First-principles data

## FeNb3(PO4)6 (space group R3)
r2SCAN+U results
saturation magnetic polarisation Js: 0.12 T

## CrPt9Sb2 (space group P4/mmm)
DFT (r2SCAN) results
Cr 3d partial density of states at the Fermi level per eV per Cr atom: 0.89
Pt 5d partial density of states at the Fermi level per eV per Pt atom: 0.50
Sb 5s partial density of states at the Fermi level per eV per Sb atom: 0.030
Sb 5p partial density of states at the Fermi level per eV per Sb atom: 0.11